We ran HSE06 hybrid DFT on C-site N (site 6 of 8) in Si3C4 [Imm2, #44] (6.25% N) and found that its DOS near EF (about ±0.4 eV) is 0.070 states/eV per atom. We ran DFT (PBEsol) on ordered NbMo0.5W2.5 [Immm, #71] and found that its DOS near EF (about ±0.4 eV) is 0.433 states/eV per atom, its G_VRH is 126.9 GPa, its isotropic Young's modulus in the Voigt–Reuss–Hill (VRH) scheme is 330.9 GPa, its highest Γ-point phonon frequency of the simulation cell is 265.3 cm⁻¹, its NbMo3–NbW3 mixing energy (Immm endmembers as reference) is 8.399 meV per atom and its Poisson's ratio (Hill) is 0.304. We ran r²SCAN+D3(BJ)+SOC on a neutral Cu interstitial in BaCu2Si [Pmmn] (32-atom cell) and found that its DOS near EF (about ±0.4 eV) is 0.398 states/eV per atom. We ran r²SCAN+SOC on Rb substituting for Sr in SrCuP [P-6m2] (1 in 8) and found that its DOS near EF (about ±0.4 eV) is 0.162 states/eV per atom. When Ru substituting for Fe (site 8 of 8) in Fe8Co5Ni3 [P4mm] (12.5% Ru) is calculated with WC, the DOS near EF (about ±0.4 eV) is 1.133 states/eV per atom, the near-EF spin polarization is -55.91 %, the total spin magnetic moment of the cell is 31.18 μ_B and the maximum site-projected spin moment is 2.818 μ_B. When a two-dimensional structure of TaMoTe4 is calculated with HSEsol, the DOS near EF (about ±0.4 eV) is 0.285 states/eV per atom. We ran HSE06 hybrid DFT on Mo-site Ag in TiV2Mo [F-43m, #216] (12.5% Ag) and found that its DOS near EF (about ±0.4 eV) is 1.036 states/eV per atom. We ran r2SCAN meta-GGA on Nb substituting for Zr (4-fold site) in Zr3Ge2 [P4/mbm] (1 in 18) and found that its DOS near EF (about ±0.4 eV) is 0.653 states/eV per atom. When Al substituting for Ga in Zr3GaN2 [P63/mmc] (1 in 6) is calculated with DFT (PBEsol), the DOS near EF (about ±0.4 eV) is 0.445 states/eV per atom. We ran r2SCAN meta-GGA on a neutral Zn-on-La antisite in LaCu2Zn2 [I4/mmm] (25-atom cell) and found that its DOS near EF (about ±0.4 eV) is 0.538 states/eV per atom. We ran r2SCAN meta-GGA on a neutral N antisite on the C site in Ti2TaC2N [P-3m1, #164] (24-atom cell) and found that its DOS near EF (about ±0.4 eV) is 0.352 states/eV per atom. We ran rev-vdW-DF2 on Ta2CN [Cmc2_1, #36] and found that its DOS near EF (about ±0.4 eV) is 0.510 states/eV per atom. We ran r²SCAN+SOC on Ge-site Al in ZrPtGe [P6_3mc, #186] (1 in 12) and found that its DOS near EF (about ±0.4 eV) is 0.161 states/eV per atom. We ran HISS on Al-site Ge in ordered W1.5Mo1.5Al [R32, #155] (1 in 8) and found that its DOS near EF (about ±0.4 eV) is 0.325 states/eV per atom. We ran r2SCAN meta-GGA on Sn-site Ge (site 2 of 3) in Ca2AgZn3Sn4 [C222, #21] (1 in 12) and found that its DOS near EF (about ±0.4 eV) is 0.238 states/eV per atom. We ran HSE06 hybrid DFT on Si-site Pb (site 2 of 2) in CaZrMn4Si4 [P4/mmm, #123] (1 in 16) and found that its DOS near EF (about ±0.4 eV) is 0.286 states/eV per atom, its total spin magnetic moment of the cell is 61.42 μ_B and its maximum site-projected spin moment is 4.059 μ_B. When La8P3NS3 [R-3m, #166] is calculated with r²SCAN+SOC, the DOS near EF (about ±0.4 eV) is 0.601 states/eV per atom. We ran r2SCAN meta-GGA on Sr2IrPtGa4 [Pm, #6] and found that its DOS near EF (about ±0.4 eV) is 0.436 states/eV per atom. We ran HSE06 hybrid DFT on a neutral Ge antisite on the Al site in Ca3AuAl3Ge2 [P31m, #157] (27-atom cell) and found that its DOS near EF (about ±0.4 eV) is 0.181 states/eV per atom. We ran DFT (PBEsol) on Ti-site vanadium (next to 8 Al, 1 Ta and 3 Ti) in Ti5TaAl6 [Cmmm, #65] (1 in 15) and found that its DOS near EF (about ±0.4 eV) is 0.779 states/eV per atom. When a neutral Ag-on-In antisite (site 1 of 2) in Au12AgIn3 [Amm2] (32-atom cell) is calculated with HSE12s, the DOS near EF (about ±0.4 eV) is 0.253 states/eV per atom. When TaNbMo2Se8 [Cm, #8] is calculated with MS-B86bl, the DOS near EF (about ±0.4 eV) is 0.519 states/eV per atom. When a neutral C vacancy (site 1 of 4) in Hf3Ta4C7 [C2/m, #12] (42-atom cell) is calculated with r2SCAN meta-GGA, the DOS near EF (about ±0.4 eV) is 0.220 states/eV per atom. When a neutral Sb vacancy in Au7AgGa2Sb2 [I4/mmm, #139] (24-atom cell) is calculated with OFR2, the DOS near EF (about ±0.4 eV) is 0.388 states/eV per atom. When In3Se2 [R-3m, #166] is calculated with DFT (PBEsol), the DOS near EF (about ±0.4 eV) is 0.300 states/eV per atom. We ran vdW-DF-cx on Sr3Zn6Al3SiGe2 [C2, #5] and found that its DOS near EF (about ±0.4 eV) is 0.229 states/eV per atom. When Nb-site Ti in ordered Ta2.5Nb0.5Rh [P-4m2, #115] (1 in 4) is calculated with r²SCAN+SOC, the DOS near EF (about ±0.4 eV) is 0.607 states/eV per atom. When Sb-site Cd (site 3 of 3) in Mo2Sb3 [C2/m, #12] (1 in 18) is calculated with r²SCAN+rVV10 (remark: doubtful: the average over energy may be far from the value at the Fermi level itself, and can even change the other way), the DOS near EF (about ±0.4 eV) is 0.467 states/eV per atom. We ran r2SCAN meta-GGA on a neutral Ga vacancy in Mg3PdGa2Al3 [P31m] (27-atom cell) and found that its DOS near EF (about ±0.4 eV) is 0.348 states/eV per atom. We ran HSE06 hybrid DFT on the neutral Cu self-interstitial in Hf2Cu2Ga [P4/mbm, #127] (30-atom cell) and found that its DOS near EF (about ±0.4 eV) is 0.409 states/eV per atom. We ran r2SCAN meta-GGA on Nb-site Mo (site 1 of 2) in Nb3S4 [P-3m1, #164] (1 in 12) and found that its DOS near EF (about ±0.4 eV) is 0.322 states/eV per atom. When a neutral Sn-on-Ge antisite in Ru2GeSn [P4/mmm] (32-atom cell) is calculated with DFT (PBEsol), the DOS near EF (about ±0.4 eV) is 0.323 states/eV per atom.